First-principles data

crystal & case & functional & In-P WBO (bond to leaving group) & IAO-derived charge of the indium center [e] & leaving P atom charge (IAO) [e] \\
\hline
transition state 2 of the aqueous-phase In(OH)$_2$(H$_2$O)-PH$_2$ + HCl reaction (In–P scission, cluster model of InP) & 3 further explicit waters, etchant at 1 mol/L, its parts already together, a path on which the metal first binds the new group; at this point: H transfer & ωB97M-V/SMD//B3LYP-D4 & 0.71 & 1.31 & -0.02 \\
first intermediate on the reaction profile for In-P bond breaking in water with HF as the etchant (InP represented by the In(OH)$_2$(H$_2$O)-PH$_2$ cluster) & no further explicit waters, etchant at 1 mol/L, a path on which the metal first binds the new group; at this point: with the bond whole and no new group other than water on the metal & ωB97M-V/SMD//B3LYP-D4 & 0.56 & 1.53 & 0.23 \\